Simulation summary

LDA predicts that the (100) surface plane of Ti₆CoCu (I4/mmm) (4.2 Å film) has a density of states within about 0.2 eV of the Fermi level of 1.294 states/eV per atom. vdW-DF-cx gives the (112̄0) surface plane of Sr₂RhGa (R3m) (4.3 Å film) (remark: doubtful) a density of states within about 0.2 eV of the Fermi level of 0.645 states/eV per atom. mBEEF predicts that the (311) surface plane of elemental silver (Ag) (Fm3̄m) (9.8 Å film) has a density of states within about 0.2 eV of the Fermi level of 0.272 states/eV per atom. PBEsol gives the (111) surface plane of YbPb₃ (Pm3̄m) (11.1 Å film) (remark: doubtful) a density of states within about 0.2 eV of the Fermi level of 0.754 states/eV per atom. PBEsol gives the (110) surface of HfV2P (Cmcm) (12.6 Å film) a density of states within about 0.2 eV of the Fermi level of 0.744 states/eV per atom. r2SCAN gives the (100) surface of HfGa2 (Cmmm) (7.9 Å film) a density of states within about 0.2 eV of the Fermi level of 0.512 states/eV per atom. PBEsol predicts that a thin film exposing the (101̄0) face of La₃Bi₂Se (about 12 Å thick (on the ordered crystal's own axes), with As for the outermost Bi) has a density of states within about 0.2 eV of the Fermi level of 0.777 states/eV per atom. PBEsol predicts that the (100) surface plane of NbPt₆Ni₂ (C2/m) (16.5 Å film) has a density of states within about 0.2 eV of the Fermi level of 0.939 states/eV per atom. LDA gives the (100) surface of WPt4Cu3 (I4/mmm) (7.8 Å film) a density of states within about 0.2 eV of the Fermi level of 0.716 states/eV per atom. HSE06 gives the (100) surface plane of TiIrAl₂ (I4̄m2) (9.7 Å film) a density of states within about 0.2 eV of the Fermi level of 0.438 states/eV per atom. LDA predicts that the (100) surface plane of Ir₃Pt (I4/mmm) (7.7 Å film) has a density of states within about 0.2 eV of the Fermi level of 1.416 states/eV per atom. HSE06 gives TiMo₃ (P2₁/m) a density of states within about 0.2 eV of the Fermi level of 0.471 states/eV per atom. optB88-vdW gives the (100) surface plane of Mg₂PtPd₃ (Cmmm) (6.0 Å film) a density of states within about 0.2 eV of the Fermi level of 0.685 states/eV per atom. PBEsol gives the (101̄1) surface plane of Ni₃Sn₂ (R3̄m) (4.4 Å film) a density of states within about 0.2 eV of the Fermi level of 1.050 states/eV per atom. r2SCAN predicts that the (010) surface of Ti5Sb (Cmmm) (6.5 Å film) has a density of states within about 0.2 eV of the Fermi level of 2.145 states/eV per atom. LDA predicts that the (100) surface of ScCoC2 (P4/nmm) (5.0 Å film) has a density of states within about 0.2 eV of the Fermi level of 0.624 states/eV per atom. HSE06 gives a thin film exposing the (101̄0) face of MgAl₂B₆ (about 14 Å thick ({11-20} on the underlying hexagonal axes), with Ga for the outermost Al) a density of states within about 0.2 eV of the Fermi level of 0.135 states/eV per atom. r2SCAN gives the (110) surface plane of Ir₄Al (I4/m) (8.5 Å film) a density of states within about 0.2 eV of the Fermi level of 0.626 states/eV per atom. N12 predicts that NpFe2Si2 (I4/mmm) has a density of states within about 0.2 eV of the Fermi level of 1.646 states/eV per atom, a spin polarisation near the Fermi level of 61.18 % and a largest spin moment on one atom of 3.199 μB. LDA gives a thin film exposing the (001) face of La₂Au₄Ag₃ (about 7 Å thick (on the ordered crystal's own axes), with Cu for the outermost Au) a density of states within about 0.2 eV of the Fermi level of 0.670 states/eV per atom. HISS gives the (100) surface plane of MgTaRh₂ (I4/mmm) (8.4 Å film) a density of states within about 0.2 eV of the Fermi level of 0.678 states/eV per atom. HSE06 gives Ta₂NbWC₄ (R3m) a density of states within about 0.2 eV of the Fermi level of 0.293 states/eV per atom. r2SCAN+SOC gives Zr3N2 (R3m) a density of states within about 0.2 eV of the Fermi level of 0.705 states/eV per atom. HSEsol predicts that the (101̄0) surface plane of ZrNiGe (P6₃mc) (10.6 Å film) has a density of states within about 0.2 eV of the Fermi level of 0.273 states/eV per atom. HSE06 gives a thin film exposing the (112̄0) face of CaPtAl₂ (about 9 Å thick (on the ordered crystal's own axes)) a density of states within about 0.2 eV of the Fermi level of 0.380 states/eV per atom. r2SCAN predicts that the (110) surface plane of MgTi₂Nb (P4/mmm) (11.7 Å film) has a density of states within about 0.2 eV of the Fermi level of 1.308 states/eV per atom. mBEEF gives the (001) surface plane of MgHf₂S₄ (C2/m) (11.0 Å film) (remark: doubtful) a density of states within about 0.2 eV of the Fermi level of 0.379 states/eV per atom. r2SCAN+rVV10 predicts that CrIr₃ (Pm3̄m) has a density of states within about 0.2 eV of the Fermi level of 0.657 states/eV per atom, a mean Fermi velocity of 5.992 10⁵ m/s, a spin polarisation near the Fermi level of 41.72 % and a largest spin moment on one atom of 2.410 μB. PBEsol gives RuPt (P4/nmm) a density of states within about 0.2 eV of the Fermi level of 0.862 states/eV per atom and a mean Fermi velocity of 5.276 10⁵ m/s. r2SCAN predicts that the (110) surface plane of CaLa₂Ni₄Ga₂ (C2/m) (7.6 Å film) has a density of states within about 0.2 eV of the Fermi level of 0.594 states/eV per atom. HSE06 predicts that the (110) surface plane of Ti₂TaBi (P4/mmm) (7.4 Å film) has a density of states within about 0.2 eV of the Fermi level of 0.708 states/eV per atom. HISS predicts that ScS (P63/mmc) has a density of states within about 0.2 eV of the Fermi level of 0.379 states/eV per atom and a mean Fermi velocity of 5.902 10⁵ m/s.